According to r²SCAN, Li17Sr6Si7 in Fm-3m has a net magnetization of 0.03 Bohr magnetons per atom.
At the r²SCAN level, Ag3HS2 in R-3m shows a cell volume per atom of 20.6 Å3/atom.
According to anisotropic Eliashberg theory in PBEsol, SrNbO3 in Pnma has a superconducting critical temperature Tc (anisotropic Migdal–Eliashberg) of 0.0 K.
According to r²SCAN, Na12BeTe3F8 in I-43m has a shear modulus G of 23 GPa and a Young's modulus of 57 GPa.
At the r2SCAN+rVV10 level, Li16Nd5S4Cl23 in F-43m shows a D_calc of 2.76 g/cm^3 and an energy relative to the most stable decomposition products of 86 meV/atom.
According to r²SCAN, HoCoSi2 in Cmcm has a D_calc of 7.33 g/cm^3, an energy relative to the most stable decomposition products of -2 meV/atom and a DOS at EF of 0.44 per eV per atom.
According to GGA-PBEsol, PtOsO4 in Cmmm has a D_calc of 11.55 g/cm^3 and a DOS at EF of 0.49 per eV per atom.
According to r2SCAN+rVV10, Mg2PbP2 in P-3m1 has a theoretical electronic band gap of 0.71 eV.
At the PET-OMat, Reuss's bound at 300 K (on a structure that the potential relaxed and DFT didn't) level, YZrSb in I4/mmm shows a MLIP-predicted bulk modulus (Reuss average) at 300 K of 77 GPa.
At the GGA-PBEsol level, La2Th in R-3m shows an ω_log of 7.3 meV, a London magnetic penetration depth of the defect-free crystal of 64 nm, a superconducting coherence length in the clean limit of 67 nm, a relative width of the superconducting gap distribution on the Fermi surface of 19 % and a product λ⟨ω²⟩ of EPC constant and mean square phonon frequency of 62 meV².
At the r2SCAN+rVV10 level, LiVWO6 in R3 shows a heat of formation of -2.42 eV/atom.
At the r²SCAN level, Pb2SiO4 in R3 shows a heat of formation of -1.99 eV/atom. Experiment gives Pb2SiO4 (phase not stated) a formation enthalpy of -1363.1 kJ/mol (298 K).
According to r2SCAN+rVV10, In3AsSe3 in P63mc has a mh* along the heaviest direction of 2.78 m_0, a separation ΔE between the top valence band and the next lower band at the hole band edge of 0.26 eV, a smallest splitting between the lowest and next conduction bands near the conduction band minimum of 0.56 eV and a minimum splitting between the top two valence bands near the VBM of 0.14 eV.
At the PET-OMAD, harmonic (on a structure that the potential relaxed and DFT didn't) level, Ba2AuAs in Fm-3m (element: Ba) shows a frequency of the softest zone-centre optic mode with a machine-learning interatomic potential (negative when imaginary) of 54 1/cm, a highest Γ-point phonon frequency without LO-TO splitting (machine-learning potential) of 104 1/cm, a lowest cell-doubling zone-boundary phonon frequency (MLIP, imaginary modes shown as negative) of 35 1/cm, a largest imaginary phonon frequency from a machine-learning potential (given as negative, 0 if none) of 0 1/cm, a highest phonon wavenumber calculated with a machine-learning force field of 136 1/cm and a ⟨ωph⟩ (ML potential) of 72 1/cm.
At the PBEsol, for the best-conducting or the mean polarisation level, ordered MgHf0.75Ti0.25Rh2 in Pm-3m (wavelength: 633, thickness: 10) (remark: above a zero of ε1 at 0.36 eV that is too damped to count) shows a ħω_p of the lowest plasmon (most conductive polarisation or polarisation average) of 15.60 eV.
At the r²SCAN level, Li2AuIn in F-43m shows a r2SCAN square-wire resistivity ρ (w = 8 nm, T = 300 K) of 21.2 micro-ohm cm.